compound	symmetry	theory	result
C18H33N3O5	P1	r²SCAN+rVV10 shifted to the HSE06 gap	principal refractive index at 589 nm (14° from b) 1.55; RI at 589 nm (17° from the c axis) 1.59; RI at 589 nm (vibration direction 20° from a) 1.63
Rb5OsO6	C2/m, monoclinic	r²SCAN shifted to the HSE06 gap	RI at 589 nm (vibration direction 37° from a) 1.50; principal refractive index at 589 nm (44° from b) 1.79; RI at 589 nm (vibration direction 53° from a) 1.91